{"formula": "FeCoRhSbAs4", "sg": "Cc", "xc": "r2SCAN+rVV10", "crystallographic density Dx [g/cm³]": 7.81, "formation energy with respect to competing phases [meV/atom]": 187, "atomisation energy per atom [eV per atom]": 4.03, "total DOS at the Fermi energy [per eV per atom]": 0.32}
{"formula": "LaThFe4Ge3Si", "sg": "Amm2", "xc": "DFT (r2SCAN)", "crystallographic density Dx [g/cm³]": 7.88, "atomisation energy per atom [eV per atom]": 4.94, "total DOS at the Fermi energy [per eV per atom]": 0.42}